Computed values

| crystal | case | method | remark | result |
|---|---|---|---|---|
| nitrogen on the oxygen site near the interface of a-Al<sub>2</sub>O<sub>3</sub> on a-In<sub>3</sub>GaZn<sub>2</sub>O<sub>8</sub> | 2.4 Å into the amorphous In3GaZn2O8 from interface 1, at a site bonded to 2 Ga + 1 Zn | HSE | one site in one model; includes a wider rearrangement of the stack; not converged with the cell's size; its depth differs with its charge; this method missed its lab check | effective correlation energy U (charge +4) -0.06 eV |
| interstitial H near the interface of SiO2 on relaxed Si0.25Ge0.75(001) | 8.7 Å into the Si0.25Ge0.75 from interface 1, bonded to 1 Ge + 1 Si at charge +1, bonded to 1 Si at charge -1 | r²SCAN | one site in one model; its depth differs with its charge; the same calculation in HSE06 missed its lab check | effective correlation energy U (charge 0) -0.29 eV |
| zinc on the hafnium site near the interface of a-HfO<sub>2</sub> on a-In<sub>3</sub>GaZn<sub>2</sub>O<sub>8</sub> | 1.7 Å into the amorphous HfO2 from interface 2, at a site bonded to 6 O | r²SCAN | one site in one model; involves a charge at which the stack's own anions bond to each other; the same calculation in HSE06 missed its lab check | effective correlation energy U (charge 0) 0.70 eV |
| Si interstitial defect near the interface between SiO<sub>2</sub> and the underlying Si<sub>3</sub>N<sub>4</sub> | 2.3 Å into the amorphous Si3N4 from interface 1, bonded to 2 N at charge +2, bonded to 1 N + 3 Si at charge -2 | HSE | one site in one model; its rebonding leaves an atom further out short of a bond; not converged with the cell's size; this method missed its lab check | effective correlation energy U (charge +1) 1.67 eV |
| near-interface Si vacancy in Al<sub>2</sub>O<sub>3</sub>/Si(001) | 8.6 Å into the Si from interface 1, the upper (001) face of Si against Al2O3, at a site bonded to 4 Si | HSE | one site in one model; a nearby site is lower; a lower state of another sort isn't counted; the defect moves or rebonds away from this site; this method missed its lab check | effective correlation energy U (charge 0) 0.48 eV; effective correlation energy U (charge -1) 0.39 eV |
| interstitial C near the polar-face SiO<sub>2</sub>/4H-SiC interfaces, model 3 | 5.0 Å into the amorphous SiO2 from interface 2, the C face, (000-1), of 4H-SiC against SiO2, bonded to 1 O + 1 Si at charge +2, bonded to 1 O + 2 Si at charge -2 | HSE | one site in one model; includes a wider rearrangement of the stack; not converged with the cell's size; this method missed its lab check | effective correlation energy U (charge +1) -0.29 eV |
| interstitial carbon near the 4H-SiC(0001)/Al<sub>2</sub>O<sub>3</sub> interface | 4.0 Å into the amorphous Al2O3 from interface 2, the C face, (000-1), of 4H-SiC against Al2O3, bonded to 1 Al + 2 O at charge +2, bonded to 5 Al at charge -4 | HSE | one site in one model; includes a wider rearrangement of the stack; not converged with the cell's size; its depth differs with its charge; this method missed its lab check | effective correlation energy U (charge 0) 2.50 eV; effective correlation energy U (charge -1) -1.16 eV; effective correlation energy U (charge -2) 0.36 eV |
| copper on the gallium site near the interface of a-Al<sub>2</sub>O<sub>3</sub> on a-InGa<sub>3</sub>Zn<sub>2</sub>O<sub>8</sub> | 0.4 Å into the amorphous InGa3Zn2O8 from interface 1, at a site bonded to 4 O | r²SCAN | one site in one model; includes a wider rearrangement of the stack; not converged with the cell's size; its depth differs with its charge | effective correlation energy U (charge +2) 0.65 eV; effective correlation energy U (charge +1) -1.75 eV |